First-principles data

Compound; Space group; System; Theory; Result
hexagonal Y2AgAuS4(0001) slab; P-6m2, no. 187; top layer half a plane of Ag, then S, from the bulk band edges; HSE06; electron affinity (EA) 2.81 eV
monoclinic Zn2Si2AsP3; C2, no. 5; -; r²SCAN; "formation energy relative to the convex hull 4 meV per atom; cohesive energy of the solid 3.53 eV atom⁻¹; volumetric mass density 3.77 g/cm^3"